Computed values

[transition-state theory on optB88-vdW//r2SCAN+rVV10] bare W(110), reaction Hf(NMe2)4 → C8H23HfN4* + H* (by C-H scission; Hf(NMe2)4 = tetrakis(dimethylamido)hafnium) at a full inhibitor layer of iodoethane (bound by EtI → C2H4* + I* + ½ H2; 2.7 per nm²), 1.48 nm² cell, gas at 10 Pa (remark: not checked against measurements; the inhibitors move aside, over an unknown barrier; with estimated vibrations): Arrhenius activation energy Ea with the adsorbed state as initial state, T = 250 °C = 0.98 eV, log10[k(250 °C)/s⁻¹] for the adsorbed precursor state reacting = -1.0, log10 of the backward rate constant (s⁻¹) at 250 °C = 8.5, log10 of the reaction probability per surface collision at 250 °C = -12.0
[transition-state theory on r2SCAN+rVV10] clean Ru(0001) surface, reaction HfCl4 → HfCl3* + Cl* at a full inhibitor layer of butanethiol (bound by BuSH → C4H9S* + ½ H2; 5.7 per nm²), 1.57 nm² slab cell, gas phase at 10 Pa (remark: not checked against measurements; from a constrained structure, not a true saddle; the inhibitors move aside, over an unknown barrier; the top may be a constrained point on the way into the layer; with estimated vibrations): Arrhenius activation energy Ea with the adsorbed state as initial state, T = 250 °C = 2.00 eV, log10 of the forward prefactor in s⁻¹ at 250 °C, with the adsorbed state as the initial state = 12.1, log10[k(250 °C)/s⁻¹] for the adsorbed precursor state reacting = -7.2, log10 of the backward rate constant (s⁻¹) at 250 °C = 4.7, log10 of the gross forward rate per site in s⁻¹ at 250 °C, not corrected for the reverse reaction = -17.0